{"compound": "CuAu-type GaInAs2", "system": "S–vacancy complex (S_{As}–V_{Ga}), In and Ga in alternate (001) planes (the real alloy is mostly random), charge -2, Cs symmetry, local vibrational mode: the 2nd highest of 2", "method": "HSE06 at r²SCAN's lattice", "harmonic vibrational frequency (64-site supercell, single k-point) [cm-1]": 287}